Simulation summary

| Crystal | System | Method | Remark | Thermodynamic threshold energy at 0 K [eV] |
|---|---|---|---|---|
| the gas-phase dissociative ionization e⁻ + SOCl → SCl + O⁺ + 2 e⁻ | - | ωB97M-V//ωB97X-D3(BJ) | not checked against measurements; unsure, as CCSD(T) disagrees | 18.55 |
| the gas-phase dissociative electron attachment e⁻ + VMe → V⁻ + CH3 | - | B2GP-PLYP-D3(BJ)//ωB97X-D3(BJ) | not checked against measurements | 1.76 |
| reaction TiF₃Cl(g) + e⁻ → TiF₃(g) + Cl⁻(g) | - | PBE0-D3(BJ)//ωB97X-D3(BJ) | not checked against measurements | 0.49 |
| dissociative electron ionisation of an isolated InI₃ molecule into InI₂⁺, atomic iodine and 2 outgoing electrons | - | PBE0-D3(BJ)//ωB97X-D3(BJ) | not checked against measurements | 9.95 |
| gas-phase dissociative ionization e⁻ + MoMe6 → MoMe5 + CH3⁺ + 2 e⁻ | - | ωB97M-V//ωB97X-D3(BJ) | not checked against measurements | 10.64 |
| MoClI + Cl⁺ + 2e⁻ channel in the electron ionization of gas-phase MoCl₂I | - | B2GP-PLYP-D3(BJ)//ωB97X-D3(BJ) | not checked against measurements | 16.86 |
| the gas-phase dissociative electron attachment e⁻ + CHClBr → CHCl⁻ + Br | - | CCSD(T)//ωB97X-D3(BJ) | not checked against measurements | 1.68 |
| reaction AsH(OH)(g) + e⁻ → As(OH)(g) + H⁻(g) | - | CCSD(T)//ωB97X-D3(BJ) | not checked against measurements | 2.07 |
| gas-phase ion-pair formation e⁻ + ZnMeI → ZnMe⁺ + I⁻ + e⁻ | - | B2GP-PLYP-D3(BJ)//ωB97X-D3(BJ) | not checked against measurements | 7.77 |
| Br-loss channel forming SiHFCl⁻ in DEA to gaseous SiHFClBr | - | r2SCAN-D4//ωB97X-D3(BJ) | not checked against measurements | 2.17 |
| the gas-phase dissociative electron attachment e⁻ + RhCp(SMe2) → RhCp⁻ + Me2S | - | ωB97M-V//ωB97X-D3(BJ) | not checked against measurements; a ground state's spin is unsure | 0.71 |
| the gas-phase dissociative electron attachment e⁻ + In(O)H → InO + H⁻ | - | CCSD(T)//ωB97X-D3(BJ) | not checked against measurements | 1.86 |
| the gas-phase dissociative ionization e⁻ + GeOCl2 → GeCl2⁺ + O + 2 e⁻ | - | PBE0-D3(BJ)//ωB97X-D3(BJ) | not checked against measurements | 13.21 |
| electron-impact ion-pair formation of Mo⁺ and Br⁻ from gas-phase MoBr | - | B2GP-PLYP-D3(BJ)//ωB97X-D3(BJ) | not checked against measurements | 7.05 |
| gas-phase dissociative electron attachment e⁻ + SiH2(NHMe2) → SiH(NHMe2) + H⁻ | - | CCSD(T)//ωB97X-D3(BJ) | not checked against measurements | 2.62 |
| CO⁺ + W(CO)(N₂) + 2e⁻ fragmentation channel of gas-phase W(CO)₂(N₂) under electron impact | - | ωB97M-V//ωB97X-D3(BJ) | not checked against measurements; a ground state's spin is unsure | 16.69 |
| gas-phase dissociative ionization e⁻ + nBuSH → CH3CH2CH2CHSH + H⁺ + 2 e⁻ | parent molecule: 1-butanethiol | r2SCAN-D4//ωB97X-D3(BJ) | not checked against measurements | 17.33 |
| the gas-phase dissociative ionization e⁻ + HfEt(NMe2)2 → Hf(NMe2)2 + C2H5⁺ + 2 e⁻ | - | B2GP-PLYP-D3(BJ)//ωB97X-D3(BJ) | not checked against measurements | 10.77 |
| gas-phase dissociative electron attachment e⁻ + Mo(NtBu)F2 → Mo(NtBu)F + F⁻ | - | ωB97M-V//ωB97X-D3(BJ) | not checked against measurements | 2.03 |
| LaI + I⁺ + 2e⁻ channel in the electron ionization of gas-phase LaI₂ | - | ωB97M-V//ωB97X-D3(BJ) | not checked against measurements; includes a large, rough spin-orbit shift; a ground state's spin is unsure; spin-contaminated | 14.00 |
| gas-phase dissociative ionization e⁻ + SnMe3Et → SnMe2Et + CH3⁺ + 2 e⁻ | - | r2SCAN-D4//ωB97X-D3(BJ) | not checked against measurements | 12.83 |
| the gas-phase dissociative ionization e⁻ + CBr2I → CBr2⁺ + I + 2 e⁻ | - | PBE0-D3(BJ)//ωB97X-D3(BJ) | not checked against measurements | 10.57 |
| the gas-phase dissociative ionization e⁻ + GeMe2Cl → GeMe2 + Cl⁺ + 2 e⁻ | - | B2GP-PLYP-D3(BJ)//ωB97X-D3(BJ) | not checked against measurements; a structure keeps a stray imaginary mode | 16.03 |
| gas-phase ion-pair formation e⁻ + SeH(NHMe) → SeH⁻ + NHMe⁺ (rearranged) + e⁻ | - | ωB97M-V//ωB97X-D3(BJ) | not checked against measurements | 6.02 |